Calculated properties

* (OH + H)/Si0.5Ge0.5(100) (Si–OH and Ge–H on each dimer, alternate sides of the row), O atom (in CO2; bonded to C, and to Si of the surface) of reacted CO2 (inserted into a surface Ge-Si bond), adsorbed at a surface density of 0.82 × 10¹⁴ per cm²: r2SCAN+rVV10 (remark: one random arrangement of the alloy; other products may be lower) d(O–C) 1.35 Å, interatomic distance of the O-Si bond (adsorbate to substrate) 1.68 Å, vertical distance above the highest heavy atom of the adsorbate-free surface -0.4 Å
* SiO2(101) (α-cristobalite, single SiOH: 4.9 nm⁻²), O atom (in C3H11HfO6Ti; bonded to C, Ti and Hf) of the adsorbed product of the step Hf-O-H* + Ti(OMe)4 → Hf-O-Ti(OMe)3* + MeOH (earlier: HfCl4 binds at O-H and loses Cl as HCl, then H2O replaces the grafted group's Cl with OH, releasing HCl (three times)), adsorbed at a surface density of 0.61 × 10¹⁴ per cm²: r2SCAN+rVV10 (remark: the product may have lower forms) d(O–C) 1.42 Å, d(O–Ti) 1.90 Å, d(O–Hf) 2.26 Å, vertical distance above the highest heavy atom of the adsorbate-free surface 2.9 Å
* p(2×2)-O/Ir(111) (0.25 ML, fcc hollow), O atom (in C4H10AlO; bonded to C and Al, and to Ir of the surface) of reacted AlMe2(OiPr) (split into C4H10AlO (on Ir and O) and CH3 (on O)), adsorbed at a surface density of 0.98 × 10¹⁴ per cm²: r2SCAN+rVV10 (remark: other products may be lower) d(O–C) 1.44 Å, d(O–Al) 1.79 Å, interatomic distance of the O-Ir bond (adsorbate to substrate) 2.15 Å, vertical distance above the highest heavy atom of the adsorbate-free surface 0.9 Å
* bare GaAs(110), O atom (bonded to C, and to Ga of the surface; accepting an H bond from O) of intact adsorbed acetylacetone (enol), coverage 0.74 per nm²: r2SCAN+rVV10 d(O–C) 1.28 Å, interatomic distance of the O-Ga bond (adsorbate to substrate) 2.04 Å, d(H···A) of the H-bond accepted from O 1.64 Å, vertical distance above the highest heavy atom of the adsorbate-free surface 1.2 Å
* pristine (0001) facet of α-phase Al2O3, O atom (in C2F3O2; bonded to C; accepting an H bond from O) of reacted CF3COOH (split into C2F3O2 (on Al) and H (on O)), adsorbed at a surface density of 0.73 × 10¹⁴ per cm²: r2SCAN+rVV10 (remark: other products may be lower) d(O–C) 1.22 Å, d(H···A) of the H-bond accepted from O 1.66 Å, vertical distance above the highest heavy atom of the adsorbate-free surface 2.3 Å
* Si(100)-(2×1), with one NH2 and one H on each dimer, and every NH2 on the same side of the row, O atom (in C2H4O2; bonded to C, and to Si of the surface) of reacted acetic acid (inserted into a surface Si-Si bond), coverage 0.85 per nm²: r2SCAN+rVV10 (remark: other products may be lower) d(O–C) 1.42 Å, interatomic distance of the O-Si bond (adsorbate to substrate) 1.66 Å, vertical distance above the highest heavy atom of the adsorbate-free surface -0.6 Å
* gaseous dimethyl ether (Me2O), O atom (bonded to 2 C), in the isolated-molecule limit: r2SCAN+rVV10 d(O–C) 1.41 Å
* amorphous InGaZnO4 with 6.9 OH per nm², O atom (bonded to C and Si; accepting an H bond from O; one of 3 alike) of intact adsorbed Si(OEt)4, coverage 0.86 per nm²: r2SCAN+rVV10 (remark: one small patch, and a learned potential made the glass; the surface is metastable, as it has a lower form; partly dissociated, with a bond stretched by over 18%; a bond of the surface opens) d(O–C) 1.42 Å, d(O–Si) 1.74 Å, d(H···A) of the H-bond accepted from O 1.68 Å, vertical distance above the highest heavy atom of the adsorbate-free surface 1.5 Å